Simulation summary

Crystal & Space group & Case & Functional & Remark & Result \\
\hline
α-quartz SiO$_{2}$ & - & nearest-neighbor P$_{\mathrm{Si}}$–O$_{\mathrm{i}}$ pair, spin magnetic moments of 0 and 1 μB in charge states +1 and 0, respectively, metastable in charge state 0 & HISS & a lower electronic state was found; one vibration describes it poorly; from an extrapolated curve; such values missed their lab check & Huang–Rhys S of the final charge state 0 after a vertical transition at the geometry of charge state +1 130 \\
wurtzite ZnO & - & Te$_{\mathrm{O}}$ center, net magnetization 0 μB (q = +6), 1 μB (q = +5) & HISS & the same atoms are lower as another defect; it has rearranged away from the named sites; one charge is never the lowest (negative U); an unsure charge correction; one vibration describes it poorly; from an extrapolated curve; such values missed their lab check & Huang–Rhys S of the final charge state +5 after a vertical transition at the geometry of charge state +6 110 \\
beta-Ga2O3 & C2/m & interstitial O, net spin 1 μB at charge -1 and 0 μB at charge -2, in a metastable form at charge -2 & DD-r2SCAN & one charge is never the lowest (negative U); one vibration describes it poorly; such values missed their lab check & Huang–Rhys S of the final charge state -1 after a vertical transition at the geometry of charge state -2 100; ħΩ (charge -1, -1/-2 configuration coordinate) 20 meV; Huang–Rhys S of the final charge state -2 after a vertical transition at the geometry of charge state -1 66; ħΩ (charge -2, -1/-2 configuration coordinate) 34 meV \\
ZB GaAs & - & nearest-neighbor Zn$_{\mathrm{Ga}}$–V$_{\mathrm{As}}$ pair, spin magnetic moments of 1 and 0 μB in charge states +1 and 0, respectively, metastable in charge state 0 & HSE06 & one charge is never the lowest (negative U); one vibration describes it poorly; from an extrapolated curve; such values missed their lab check & Huang–Rhys S of the final charge state +1 after a vertical transition at the geometry of charge state 0 70 \\
4H-SiC & - & nearest-neighbor As$_{\mathrm{Si}}$–H$_{\mathrm{i}}$ pair, Si site with quasi-cubic stacking, spin magnetic moments of 0 μB in the +2 charge state and 1 μB in the +1 charge state, with the +2 state in a metastable atomic configuration & r²SCAN & one charge is never the lowest (negative U); the pair isn't bound at some charges; one vibration describes it poorly; from an extrapolated curve; such values missed their lab check & Huang–Rhys S of the final charge state +1 after a vertical transition at the geometry of charge state +2 17 \\
β-Si$_{3}$N$_{4}$ & P6$_{3}$/m & nearest-neighbor C$_{\mathrm{Si}}$–Ge$_{\mathrm{Si}}$ pair, spin magnetic moments of 1 and 0 μB in charge states +1 and 0, respectively, metastable in charge state 0 & DD-r2SCAN & one vibration describes it poorly; from an extrapolated curve; such values missed their lab check & Huang–Rhys S of the final charge state +1 after a vertical transition at the geometry of charge state 0 34 \\
wurtzite AlN & - & O$_{\mathrm{N}}$ center, net magnetization 1 μB (q = 0), 0 μB (q = -1) & HISS & one charge is never the lowest (negative U); one vibration describes it poorly; such values missed their lab check & Huang–Rhys S of the final charge state 0 after a vertical transition at the geometry of charge state -1 39; ħΩ (charge 0, 0/-1 configuration coordinate) 38 meV; Huang–Rhys S of the final charge state -1 after a vertical transition at the geometry of charge state 0 35; ħΩ (charge -1, 0/-1 configuration coordinate) 40 meV; FWHM at 0 K of the luminescence from hole capture by a centre of charge -1 0.57 eV \\
HfZrO$_{4}$ & Pc & N$_{\mathrm{i}}$ center, spin magnetic moments of 0 and 1 μB in charge states +5 and +4, respectively, metastable in charge state +4 & DD-r2SCAN & one charge is never the lowest (negative U); an unsure charge correction; one vibration describes it poorly; a lower structure may be missing; such values missed their lab check & Huang–Rhys S of the final charge state +5 after a vertical transition at the geometry of charge state +4 28; ħΩ (charge +5, +5/+4 configuration coordinate) 57 meV; Huang–Rhys S of the final charge state +4 after a vertical transition at the geometry of charge state +5 110; ħΩ (charge +4, +5/+4 configuration coordinate) 38 meV \\